Compound & Symmetry & Theory & Result \\
\hline
Zr4Se2Te3S3 & Cm & r2SCAN+D3(BJ) & mean distance from Te to its 3 nearest neighbours 2.905 Å; mean distance from S to its 3 nearest neighbours 2.570 Å \\
Zr2Pt2Te3Se5 & Pm & r2SCAN+rVV10 & mean distance from Te to its 3 nearest neighbours 2.727 Å \\
VSn$_{2}$TaTe$_{8}$ & #10 & r2SCAN+D3(BJ) & mean distance from Te to its 3 nearest neighbours 2.871 Å \\
TaSn$_{2}$S$_{3}$Te$_{3}$ & #8 & r2SCAN+D3(BJ) & mean distance from Te to its 3 nearest neighbours 2.895 Å \\
Pt2PdTeSe5 & Cm & r2SCAN+D3(BJ) & mean distance from Te to its 3 nearest neighbours 2.649 Å; mean distance from Se to its 3 nearest neighbours 2.532 Å \\
Pt8Te3Se5 & Cm & r2SCAN+D3(BJ) & mean distance from Te to its 3 nearest neighbours 2.577 Å; mean distance from Se to its 3 nearest neighbours 2.451 Å \\
W$_{4}$Te$_{3}$S$_{5}$ & #6 & r2SCAN+D3(BJ) & mean distance from Te to its 3 nearest neighbours 2.782 Å; mean distance from S to its 3 nearest neighbours 2.435 Å \\
SnPt2STe5 & Cm & r2SCAN+D3(BJ) & mean distance from Te to its 3 nearest neighbours 2.788 Å \\
Ni2Nb4S8TeSe3 & P1 & r2SCAN+D3(BJ) & mean distance from Te to its 3 nearest neighbours 2.702 Å \\
In$_{2}$Ga$_{4}$TeS$_{3}$Se$_{2}$ & #8 & r2SCAN+D3(BJ) & mean distance from Te to its 3 nearest neighbours 2.642 Å; mean distance from S to its 3 nearest neighbours 2.441 Å \\
Ba$_{2}$Cu$_{2}$Cr$_{2}$Te$_{5}$S & #6 & r²SCAN & mean distance from Te to its 3 nearest neighbours 2.717 Å; mean distance from S to its 3 nearest neighbours 2.501 Å \\
ZrNbSn$_{2}$Te$_{4}$Se$_{4}$ & #6 & r2SCAN+D3(BJ) & mean distance from Te to its 3 nearest neighbours 2.899 Å; mean distance from Se to its 3 nearest neighbours 2.718 Å \\
Nb$_{2}$TeSe$_{5}$ & #6 & r2SCAN+D3(BJ) & mean distance from Te to its 3 nearest neighbours 2.749 Å; mean distance from Se to its 3 nearest neighbours 2.668 Å \\
Zr$_{2}$Pt$_{2}$S$_{6}$TeSe & #8 & r2SCAN+D3(BJ) & mean distance from Te to its 3 nearest neighbours 2.609 Å; mean distance from Se to its 3 nearest neighbours 2.477 Å \\
As$_{2}$Te$_{2}$S & #12 & r2SCAN+D3(BJ) & mean distance from Te to its 3 nearest neighbours 2.809 Å; mean distance from S to its 3 nearest neighbours 2.552 Å \\
Hf$_{5}$Te$_{4}$Se$_{4}$ & #12 & r²SCAN & mean distance from Te to its 3 nearest neighbours 2.852 Å; mean distance from Se to its 3 nearest neighbours 2.720 Å \\
Hf$_{2}$Te$_{3}$Se$_{5}$ & #6 & r²SCAN & mean distance from Te to its 3 nearest neighbours 2.886 Å; mean distance from Se to its 3 nearest neighbours 2.724 Å \\
RbSc$_{5}$Te$_{8}$ & #12 & r²SCAN & mean distance from Te to its 3 nearest neighbours 2.923 Å \\
Sb$_{6}$Se$_{6}$Te$_{2}$S & #8 & HSE06+D3 & mean distance from Te to its 3 nearest neighbours 2.958 Å; mean distance from S to its 3 nearest neighbours 2.636 Å \\
K$_{2}$Cd$_{2}$STe$_{2}$ & #12 & r²SCAN & mean distance from Te to its 3 nearest neighbours 2.894 Å \\
Pd$_{4}$Te$_{3}$SeI$_{8}$ & #8 & r2SCAN+D3(BJ) & mean distance from Te to its 3 nearest neighbours 2.716 Å; mean distance from Se to its 3 nearest neighbours 2.487 Å \\